* K2HgSnTe4 [I-42m]: r2SCAN+rVV10 effective mass of electrons 0.26 m_0
* RbCr₃O₈ [C2/m]: GW (G0W0 from r2SCAN) computed smallest direct gap 2.91 eV, quasiparticle weight at the valence band maximum 0.67, CBM quasiparticle weight Z 0.69
* Ag2InAlO4 [P-3m1]: r2SCAN shifted to the HSE06 gap computed E_onset − Eg 1.82 eV, direct-transition absorption onset at α = 10 × 10⁴ cm⁻¹ 4.45 eV, α_direct at λ = 589 nm 0.00 per μm, ideal PCE at 0.5 μm absorber thickness (direct transitions only) 0.6 %
* Fe₅Ni₄ [I4/mmm]: r2SCAN Fe 3d partial density of states at the Fermi level per eV per Fe atom 0.61, Ni 3d partial density of states at the Fermi level per eV per Ni atom 0.68
* ordered Mg₂In₂.₅Ga₀.₅ [P1̄]: r2SCAN volume-normalized absorption cross section of a small nanosphere in water (400–700 nm) 4.9 μm²/μm³, volume-normalized absorption cross section of a small nanosphere in water (700–1350 nm) 1.4 μm²/μm³
* MgIn₂Ga₂ [P4/mbm]: r2SCAN reflectivity (450 nm) 86 %, reflectivity (550 nm) 85 %, reflectivity (633 nm) 85 %, reflectivity (650 nm) 85 %
* Ca₃Cu₂ [Cmc2₁]: r2SCAN+rVV10 plasma frequency 3.47 eV, RMS Fermi velocity 4.46 ×10⁵ m/s, ρ0λ product 19.7 ×10⁻¹⁶ Ω m², minimum plasma frequency 3.12 eV, plasma frequency along the direction where it is highest 3.66 eV, ρλ product along the best axis 17.5 ×10⁻¹⁶ Ω m²
* LaCoAl [P2₁/c]: r2SCAN reflectivity (450 nm) 48 %, reflectivity (550 nm) 48 %, reflectivity (633 nm) 49 %, reflectivity (650 nm) 49 %
* BaAu₆Al [R3̄m]: r2SCAN formation enthalpy -0.4 eV per atom
* La₁₅GdO₂₄ [C2]: r2SCAN me* (DOS) 0.66 m_0, effective conduction band density of states (300 K) 1.3e+19 per cm³, CB1–CB2 separation within the CBM spin channel 0.33 eV, exchange splitting between the conduction band minima of the two spin channels 0.01 eV, hole mass 6.7 m_0, hole density-of-states effective mass 4.2 m_0
* Y6MgAl5 [Cmmm]: r2SCAN mean atoms-in-molecules (AIM) charge on Y 1.31 e, mean atoms-in-molecules (AIM) charge on Mg 0.86 e, mean atoms-in-molecules (AIM) charge on Al -1.75 e
* Na₃Pb₂PaSe₆ [C2/m]: r2SCAN+rVV10 shifted to the HSE06 gap index of refraction at 589 nm for light polarized perpendicular to the ab-plane 2.63, nb(589 nm) 2.97, a-axis refractive index at 589 nm 2.98